Calculations on substitutional Ga at a lattice site 2.2 Å below the stepped Ir(211) surface with rev-vdW-DF2 yield a height of Ga above the clean surface's top atoms of -2.29 Å, a displacement of Ga from the lattice site of 0.04 Å, a distance from Ga to the nearest Ir of 2.60 Å, a Bader charge of Ga of 0.86 e and a largest displacement of a host atom of 0.07 Å.

Calculations on Ga substituting for one Mo atom at a depth of 3.0 Å in Mo(100) with rev-vdW-DF2 yield a height of Ga above the clean surface's top atoms of -3.07 Å, a displacement of Ga from the lattice site of 0.04 Å, a distance from Ga to the nearest Mo of 2.72 Å, a Bader charge of Ga of -0.11 e and a largest displacement of a host atom of 0.18 Å.

Calculations on Si-terminated PtSi(011) with one Pt atom 1.0 Å below the surface replaced by Ga (axes b < a < c, Ga relaxes off the site) with rev-vdW-DF2 yield a height of Ga above the clean surface's top atoms of 0.11 Å, a displacement of Ga from the lattice site of 1.25 Å, a distance from Ga to the nearest Si of 2.63 Å, a distance from Ga to the nearest Pt of 2.64 Å, a Bader charge of Ga of 0.44 e and a largest displacement of a host atom of 0.39 Å.